Calculated properties

| Crystal | Space group | Case | Functional | Remark | Result |
|---|---|---|---|---|---|
| Hf5Te8 | C2/m, no. 12 | neutral vacancy on the Hf sublattice (V_Hf) (site 1 of 3), Hf-rich environment, 26 atoms per supercell | HSE06 | doubtful: it includes the strain energy of another functional's geometry | formation energy 0.2 eV |
| HfSc4N4 | I4/m, no. 87 | - | PET-OMat-S (machine-learned potential) | - | elastic constant C44 120.7 GPa; Poisson's ratio (Hill average) 0.207; longitudinal speed of sound in a polycrystal 7.371 km/s; transverse speed of sound in a polycrystal 4.482 km/s; elastic Debye temperature 628.1 K |
| ordered Zr0.5Hf0.5SiBi | P4mm, no. 99 | - | r2SCAN | - | volume 21 Å³ per atom |
| Ca2MgCu2 | P-3m1 | neutral Ca vacancy, 30-atom cell, from the pure elements | r2SCAN | doubtful | formation energy 1.8 eV |
| CdPb4Te5 | C2/m, no. 12 | (1 0 0)-oriented surface, 15.4 Å slab | vdW-DF | - | ionization energy 4.4 eV |
| TiCa2O4 | Fddd, no. 70 | - | DD-RSH-CAM | - | calculated widest gap near the Fermi level 7.075 eV; calculated gap between filled and empty levels 7.075 eV |
| LaNa2SbTe4 | P2/m, no. 10 | - | TASK | - | hole mass (harmonic mean over directions) 0.413 m_e |
| Al2Cu3Ti | P6_3/mmc, no. 194 | (10-10)-oriented surface, 3.5 Å slab | PBEsol+DMFT | - | largest lasting moment of a d shell in the paramagnet 0.609 μB; largest instantaneous moment of a d shell 1.767 μB; mass enhancement of the quasiparticles 1.369 |
| Al8Cu4La | Immm, no. 71 | neutral La on the Al site (La_Al) (site 2 of 4), 26-atom simulation cell | r2SCAN | - | density of states within about 0.4 eV of the Fermi level 0.339 states/eV per atom |
| CuRh3Sc4 | P4/mmm, no. 123 | (1 1 0)-oriented surface, 11.2 Å slab | PBEsol | - | density of states within about 0.2 eV of the Fermi level 0.709 states/eV per atom |
| Pd5Ti3 | P4/mmm, no. 123 | Cd atom occupying a Ti lattice site (Cd_Ti) (next to 10 Pd and 4 Ti), 1 in every 12 substituted | r2SCAN+rVV10+SOC | doubtful: it includes the strain energy of another functional's geometry | substitution energy 1.4 eV |
| SC16 GaAs | Pa-3 | Bi substituting for Ga, 1 in 16 | rev-vdW-DF2 | doubtful: it includes the strain energy of another functional's geometry | substitution energy 1.1 eV |
| Y3Sc3RhPbSi | P-6 | - | PBEsol | - | volume 23 Å³ per atom |
| LuH2Br | R-3m, no. 166 | two-dimensional (2D) nanosheet, layer count 1 | rVV10 | - | calculated band gap 1.7 eV |
| Mo4NbTa2Ti | R-3m, no. 166 | (11-20)-oriented surface, 9.0 Å slab | HSE12 | - | density of states within about 0.2 eV of the Fermi level 0.565 states/eV per atom |
| Ga2In5Te5Se2 | P1, no. 1 | - | HSE06 | - | density of states within about 0.4 eV of the Fermi level 0.361 states/eV per atom |